Zr$_2$SbP [P6$_3$/mmc]
functional: r2SCAN
electrical resistivity due to phonon scattering at 300 K in the direction of highest conductivity, calculated with r²SCAN: 29.23 uOhm cm
r2SCAN electrical resistivity anisotropy ratio (max/min): 1.1
phonon-limited resistivity at 77 K from the Ziman formula (r2SCAN): 3.96 uOhm cm
phonon-limited (1/ρ)(dρ/dT) at T = 300 K from r2SCAN: 0.38 % per K
τ$_{Drude}$(300 K): 25.7 fs
ħω_p (r²SCAN): 2.51 eV

RaAu [Pm-3m]
functional: r2SCAN
volume per atom: 34 A^3/atom

YbInGa [P63mc]
functional: r2SCAN
volume per atom: 23 A^3/atom

La$_3$YSnSe$_3$ [Pm-3m]
functional: r²SCAN+rVV10
density ρ: 6.15 g/cm3
energy relative to the most stable decomposition products: 94 meV/atom
cohesive energy E$_c$: 5.41 eV/atom
density of states at the Fermi energy: 0.49 per eV per atom

TaMoTe [P4/nmm]
functional: vdW-DF3-opt2
density ρ: 10.88 g/cm3
energy relative to the most stable decomposition products: 178 meV/atom
density of states at the Fermi energy: 0.49 per eV per atom

Sr$_2$MgMoN$_4$ [I-4]
functional: r2SCAN
density ρ: 4.59 g/cm3
energy relative to the most stable decomposition products: 79 meV/atom
cohesive energy E$_c$: 4.76 eV/atom

Ca$_5$MgSe [R3m]
functional: r2SCAN
E$_{form}$: -0.6 eV/atom

Na$_4$AuBi$_5$ [P4/mmm]
functional: r²SCAN+rVV10, from the Fermi surface
⟨ω$_p$⟩: 6.42 eV

CuNbCl$_6$ [P1]
functional: r²SCAN+D4
magnetization M: 0.0 Bohr magnetons per atom

IrBe$_2$ [P4/nmm]
functional: PBEsol
volume per atom: 10 A^3/atom

Y$_3$ScS$_2$ [P4mm]
functional: r2SCAN
density ρ: 4.27 g/cm3
energy relative to the most stable decomposition products: 20 meV/atom
cohesive energy E$_c$: 5.21 eV/atom
density of states at the Fermi energy: 0.64 per eV per atom

AuInSnTe$_4$ [I-4]
functional: r²SCAN+rVV10
m$_h$* along the heaviest direction: 0.49 m_0
hole DOS mass: 0.86 m_0
vertical energy spacing from the valence band edge to the next band below: 0.00 eV
closest approach in energy of the top valence band to the next lower band around the VBM: 0.00 eV

rock-salt CaS
functional: PBEsol
mean linear thermal expansion coefficient at 300 K (full QHA, PBEsol): 14.6 10⁻⁶/K
magnitude ratio of negative to positive mode contributions to the CTE at 300 K (PBEsol): 0.0 %
experimental value: linear thermal expansion coefficient 17 10⁻⁶/K (rock salt, 298 K)

NdRu2Ir2B4 [P-4, tetragonal], wavelength: 633, thickness: 10
functional: r²SCAN+rVV10, for the best-conducting or the mean polarisation
remark: above a zero of ε1 at 0.62 eV that is too damped to count
lowest plasmon energy (best-conducting or mean polarization): 19.55 eV

CaSnF6 [R-3]
functional: r2SCAN
computed min. direct gap: 6.70 eV

Na4BiH [Cmc21]
functional: r2SCAN
magnetization M: 0.0 Bohr magnetons per atom